Formula, Case, Functional, Remark, Result
bare Mo(110) slab, "one impact of a neutral 50 eV Ar atom, target at 0 K, bombarded at normal incidence, line of incidence 1.56 and 1.68 Å from two Mo atoms in the top surface plane, depth zero at the highest host atom, negative on the vacuum side", r²SCAN molecular dynamics, "one trajectory, not a mean", kinetic energy of the projectile (at 27.9 fs) 23.60 eV; kinetic energy of the projectile (at 34.2 fs) 17.12 eV; kinetic energy of the projectile (at 38.5 fs) 2.17 eV; kinetic energy of the projectile (at 48.8 fs) 4.67 eV; kinetic energy of the projectile (at 75.6 fs) 5.63 eV; kinetic energy of the projectile (at 111.1 fs) 6.60 eV
Cl-terminated Si(100)-(2×1) (one Cl per dimer atom), "one impact of a neutral 25 eV Xe atom, along the normal, straight-in line passing 1.91 Å from Si (z = −1.2 Å) and 0.14 Å from Si (z = −2.5 Å), z from the top, slab at 0 K, depth convention positive below the host's highest atom", r²SCAN molecular dynamics, "one trajectory, not a mean", kinetic energy of the projectile (at 1.3 fs) 25.04 eV; kinetic energy of the projectile (at 11.6 fs) 24.97 eV; kinetic energy of the projectile (at 22.3 fs) 24.53 eV; kinetic energy of the projectile (at 33.2 fs) 23.32 eV; kinetic energy of the projectile (at 44.5 fs) 21.68 eV; kinetic energy of the projectile (at 56.1 fs) 20.94 eV
bare TiN(100), "one impact of a neutral 25 eV Ar atom, incident along the normal, aimed at a point 0.1 Å from the middle of the widest gap between the top atoms, on a line that passes 1.40 Å from N at the top and 1.58 Å from N at the top, slab at 0 K, depths below the host's highest atom, negative above it", r²SCAN molecular dynamics, "one trajectory, not a mean", kinetic energy of the projectile (at 1.2 fs) 25.04 eV; kinetic energy of the projectile (at 7.1 fs) 25.00 eV; kinetic energy of the projectile (at 13 fs) 24.72 eV; kinetic energy of the projectile (at 19 fs) 22.91 eV; kinetic energy of the projectile (at 25.5 fs) 16.05 eV; kinetic energy of the projectile (at 32.4 fs) 5.70 eV
slab of Si₀.₅Ge₀.₅(100)-(2×1) with one Cl at each end of every surface dimer, "one impact of a neutral 50 eV Kr atom, normal incidence, b(Cl) = 0.53 Å and b(Ge) = 1.22 Å, with Cl 2.0 Å above the top and Ge at it, T_s = 0 K, depth counted from the highest atom of the host, positive below", r²SCAN molecular dynamics, "one trajectory, not a mean", kinetic energy of the projectile (at 35.6 fs) 12.04 eV; kinetic energy of the projectile (at 48.1 fs) 11.59 eV; kinetic energy of the projectile (at 110 fs) 4.30 eV; kinetic energy of the projectile (at 201.1 fs) 2.40 eV; kinetic energy of the projectile (at 297.1 fs) 1.78 eV; kinetic energy of the projectile (at 417.1 fs) 2.09 eV
a-SiO₂ with an areal Si-CH₃ density of 4.1 per nm², "one impact of a neutral 15 eV Ar atom, incident along the normal, aimed at a point 0.1 Å from the highest Si atom, on a line that passes 1.28 Å from H 1.7 Å above the top and 1.40 Å from C 0.8 Å above the top, slab at 0 K, at the moment of the greatest force on the projectile", r²SCAN molecular dynamics, "the total energy wasn't well conserved; one trajectory, not a mean; a learned potential made the glass", kinetic energy of the projectile 2.28 eV
clean amorphous Al₂O₃ surface, "one impact of a neutral 35 eV Ar atom, incident along the normal, aimed at a point 0.1 Å from the middle of the widest gap between the top atoms, trajectory axis 0.60 Å from O sitting 1.6 Å below the top and 1.78 Å from Al sitting 1.7 Å below the top, slab temperature 0 K, depth below the host's uppermost atom (above it counts as negative)", r²SCAN molecular dynamics, "one trajectory, not a mean; a learned potential made the glass", kinetic energy of the projectile (at 32.8 fs) 7.47 eV; kinetic energy of the projectile (at 45.5 fs) 3.24 eV; kinetic energy of the projectile (at 101.2 fs) 1.41 eV; kinetic energy of the projectile (at 148.7 fs) 2.10 eV; kinetic energy of the projectile (at 202.8 fs) 2.98 eV; kinetic energy of the projectile (at 237.3 fs) 2.94 eV